Computed values

Calculations on an adlayer of chd on Rh(100) (1.82 nm² cell, chd: 1,3-cyclohexadiene) with rev-vdW-DF2 (remark: not checked against measurements; at best metastable in rev-vdW-DF2) yield a ΔE_ads per adsorbate (mean, 1.1 nm^-2, negative = exothermic) of -2.67 eV.